Pb8Te, slab cut parallel to the (001) plane, thickness t ≈ 10 Å; WC; work function 3.8 eV
orthorhombic Zr3AlO (Cmcm), neutral native Al interstitial (Al_{i}), pure-element reservoirs, 30-atom supercell; r²SCAN+SOC; defect formation energy 3.5 eV
tetragonal BaAlSiF (P4/nmm), (100) facet, 4.2 Å thick layer; DFT-PBEsol; surface energy 0.8 J/m2
SrCo2C2 (I4/mmm), Mn substituting for Co, 1 in 10; AM05 (remark: doubtful: it includes the strain energy of another functional's geometry); substitution energy -0.4 eV
tetragonal Cs2CdGeTe4 (I-42m), (100) facet, 4.5 Å thick layer; WC; ionization energy 4.9 eV
CaAsP2 (P-1), neutral Ca vacancy, 32-atom cell; DFT (r2SCAN); mean outward shift of the defect site's first shell of neighbours -0.011 Å; largest shift of a host atom 0.250 Å
cubic Pd (Fm-3m), substitutional Ge dopant (Ge_{Pd}), 1 of 27 replaced; DFT (r2SCAN); density of states within about 0.4 eV of the Fermi level 1.463 states/eV per atom
thortveitite-type In2Ge2O7 (C2/m), substitutional Re impurity at the In site (Re_{In}), 1 of 6 replaced; DFT-PBEsol (remark: doubtful: the moment doesn't fit the electron count, so bands are partly filled on this k-mesh); net spin moment of the cell 2.704 μB; largest spin moment on one atom 1.453 μB